Computed values

surface reaction CH3CH2I* → CH2CH2I* + H* on the (0001) face of ruthenium at an initial methylcyclopentadienyl (MeCp) coverage of 1.9 nm⁻², A = 1.59 nm²
functional: harmonic transition-state theory on rev-vdW-DF2
remark: this method missed its lab check on clean surfaces' barriers; an adsorbed state may be short-lived; the saddle is mainly another motion than the bond's breaking; further bonds break past the saddle
lg(k_rev/s⁻¹) at 300 °C, site-normalised, unit coverages: 13.1

step HCOOH* + Cl* → HCOO* + HCl* on Mo(321) with a preadsorbed Cl coverage of 7.2 nm⁻², A = 1.11 nm²
functional: harmonic transition-state theory on RPBE//rev-vdW-DF2
remark: the barrier may be too high, as the path starts above the reactants' lowest state; the layer rearranges into a higher form than its reference, and a lower one may exist
lg(k_rev/s⁻¹) at 300 °C, site-normalised, unit coverages: 2.9